Simulation summary

Calculations on gaseous MoCl3(NCMe)⁻ (triplet, rearranged, anion of: (acetonitrile)trichloromolybdenum) with r2SCAN-D4//ωB97X-D3(BJ) (remark: the singlet is spin-contaminated, so the true gap may differ much) yield an electronic energy of the singlet relative to the triplet of 0.21 eV.
Calculations on gaseous Fe(CO)3(PF3) (name: tricarbonyl(trifluorophosphine)iron) with B2GP-PLYP-D3(BJ)//ωB97X-D3(BJ) (remark: the singlet is spin-contaminated, so the true gap is probably about twice this; a ground state's spin is unsure; spin-contaminated) yield an electronic energy of the singlet relative to the triplet of -0.17 eV.
Calculations on gaseous CoCp(CO)(py) (name: carbonyl(cyclopentadienyl)(pyridine)cobalt) with ωB97M-V//ωB97X-D3(BJ) (remark: a ground state's spin is unsure) yield an electronic energy of the singlet relative to the triplet of 0.05 eV.
Calculations on gaseous MoCl4(thf)2 (name: tetrachlorobis(tetrahydrofuran)molybdenum) with PBE0-D3(BJ)//ωB97X-D3(BJ) (remark: the singlet is spin-contaminated, so the true gap is probably about twice this) yield an electronic energy of the singlet relative to the triplet of 0.30 eV.
Calculations on gaseous CuF(hfac)⁺ (triplet, cation of: fluoro(hexafluoroacetylacetonato)copper) with r2SCAN-D4//ωB97X-D3(BJ) (remark: the singlet is spin-contaminated, so the true gap is probably about twice this; a ground state's spin is unsure) yield an electronic energy of the singlet relative to the triplet of 0.08 eV.